Simulation summary

HfO4W (P2_1/c), uniaxial [010] strain of +1% by DFT (LDA) -> longest Hf–neighbour distance in the first coordination sphere 2.126 Å, mean transverse strain ε_trans -0.437 %
cadmium metastannate (CdSnO3) (Cm) by SevenNet-0 (machine-learned potential) (remark: without LO-TO splitting) -> highest Γ-point phonon frequency 607 1/cm